Simulation summary

## outward diffusion of oxygen at the Si/Ti-terminated C54-TiSi2(131) surface, axes a < b < c, the most weakly bound atom of an adsorbed layer of 5.4 O atoms/nm² (4 per cell), with the others left on the surface, from its most stable site 2.15 to 4.3 Å deep to that up to 2.15 Å deep
BEEF-vdW on rescaled rev-vdW-DF2 geometries results
remark: not checked against measurements
overall activation barrier E_a (not ZPE-corrected): 0.05 eV

## inward diffusion of H at the Mo/Si-terminated tetragonal MoSi2(110) surface, 1.9 H atoms/nm², from its most stable site up to 2.15 Å deep to that 2.15 to 4.3 Å deep
BEEF-vdW on rescaled rev-vdW-DF2 geometries results
remark: not checked against measurements
overall activation barrier E_a (not ZPE-corrected): 0.59 eV

## O migration at Ru(10-11) (toward the bulk), O overlayer of areal density 4.5 nm⁻² (3 atoms per cell), most weakly held atom penetrating from its optimal site on the surface to its optimal site no more than 2.15 Å beneath it, remainder left adsorbed
BEEF-vdW on rescaled rev-vdW-DF2 geometries results
remark: not checked against measurements
overall activation barrier E_a (not ZPE-corrected): 2.95 eV

## a-HfO2 with an areal fluorine density of 6.7×10¹⁴ cm⁻², ligand transfer F* + GaCl3 → Cl* + GaFCl2, which hands Cl to a top Hf atom (originally bonded to 5 F and 1 O), 1.19 nm^2 surface supercell
HSE06-D3(BJ)//r²SCAN+rVV10 results
remark: r2SCAN+rVV10 missed its lab check on barriers; a higher saddle may lie on the way; a lower path may exist; a more strongly bound state lies off this path; one patch of a glass that a learned potential made; the barrier may be largely the molecule's release from another site; the surface is metastable, as it has a lower form
E_a,overall (largest rise from any state to a later one, incl. desorption): 2.27 eV

## H-passivated Si(001)-2×1, reaction GeH3(g) + H* → GeH4(g) (abstraction by a radical) at a surface Ge atom next to Ge, slab area 2.36 nm² per cell
HSE06-D3(BJ)//r²SCAN+rVV10 results
remark: r2SCAN+rVV10 missed its lab check on barriers; no saddle was found
overall ΔE‡ including the desorption step (greatest rise from any state to any that follows it): 0.31 eV

## α-cristobalite SiO2(101) surface with 4.9 Si-H groups per nm², etch step (*O)3SiH + HF(g) + H2O(g) → (*O)2SiHF + *OH + H2O(g) (HF breaking the Si-O back bond, with H2O as the proton's relay), supercell cross-section 1.63 nm²
HSE06-D3(BJ)//r²SCAN+rVV10 with a CCSD(T) cluster correction results
remark: r2SCAN+rVV10 missed its lab check on barriers; a better way to the gas may need less
effective activation energy E_a,eff (largest rise from any state to any subsequent state, desorption included): 1.06 eV

## adsorbate-free GaAs(110), etch step (*As)2(*AsH)GaF → the surface without it + GaF(g) (GaF leaving; once the site has reacted with 1 HF), supercell cross-section 1.35 nm²
r²SCAN+rVV10 results
remark: not checked against measurements; a spin crossing wasn't calculated; it's only for a move to another site; the saddle may be that of another motion
effective activation energy E_a,eff (largest rise from any state to any subsequent state, desorption included): 2.73 eV